{"compound": "cubic Sc2IrCo", "space_group": "Fm-3m, cubic", "system": "(110) slab, 4.4 Å thick film", "method": "PBEsol", "largest atomic spin magnetic moment [μ_B]": 0.000}
{"compound": "tetragonal CaNiGe", "space_group": "P4/nmm, tetragonal", "system": "(100) slab, 8.3 Å thick film", "method": "r2SCAN", "mean nearest-neighbour distance [Å]": 2.498, "height difference between the highest and lowest nuclei in the film [Å]": 6.510, "shortest interatomic contact [Å]": 2.296}
{"compound": "CaPt6B2", "space_group": "P6/mmm", "method": "HSE06", "computed VBM–CBM gap [eV]": 0.00}
{"compound": "6H-ZnS", "space_group": "P63mc", "system": "neutral Zn vacancy (site 2 of 3), 36-atom cell, Zn-rich", "method": "SevenNet-l3i5 (machine-learned potential)", "formation energy [eV]": 3.87}